Calculated properties

Formula	System	Method	Remark	Passivation reaction energy (negative if exothermic) exchanging atoms with orthorhombic S8 and N2 molecules (Fermi level at mid-gap of GaN) [eV]
S substituted for the threefold N of a dangling bond backed by two Si and one Ga, near the interface of Si3N4 with the polar faces of GaN	1.4 Å into the amorphous Si3N4 from interface 1, the Ga face, (0001), of GaN against Si3N4	HISS	one site in one model; not checked against measurements	-1.16